Simulation summary

With DD-RSH-CAM, we obtain for B on O's site in MgZnO2 in Pmc21 (an ordered alloy, on the 2a site with 2 Mg + 2 Zn neighbours at a mean 1.98 Å) a nearest-neighbour B–Zn distance, charge state -1 of 2.03 Å and a displacement of B from the lattice site in charge state -1 of 0.15 Å.